formula	case	method	remark	log10 of the reactive sticking coefficient at 300 °C, neglecting site blocking by the layer
transfer of one hydrogen atom from HCOOH* to the surface, leaving COOH*, on Rh(111) initially covered with 1.9 Cp rings/nm²	1.57 nm² surface supercell	harmonic transition-state theory on RPBE//rev-vdW-DF2	any barrier to entering the layer is left out	-9.3
SiH3Cl* → SiH2Cl* + H* step on Si-terminated NiSi2(111) at a CO precoverage of 7.8 nm⁻²	1.15 nm² surface supercell	harmonic transition-state theory on rev-vdW-DF2	this method missed its lab check on clean surfaces' barriers; the layer has a lower arrangement that the search missed; the surface itself rearranges; counts from the reactant's rearranged layer; the layer is metastable	-8.5
elementary step CH3OH* → CH2OH* + H* on Cl-covered Ir(111) with 7.8 preadsorbed Cl atoms per nm²	1.03 nm² surface supercell	harmonic transition-state theory on r2SCAN+rVV10//rev-vdW-DF2	the same calculation in rev-vdW-DF2 missed its lab check on clean surfaces' barriers; the barrier may be too high, as the path starts above the reactants' lowest state; the layer rearranges into a higher form than its reference, and a lower one may exist; the search may have missed a lower arrangement of the layer	-6.7
the reaction HCOOH* → COOH* + H* on Mo(321) precovered with 1.2 PhEt per nm²	1.67 nm² cell, PhEt: ethylbenzene	harmonic transition-state theory on RPBE//rev-vdW-DF2	any barrier to entering the layer is left out	-0.1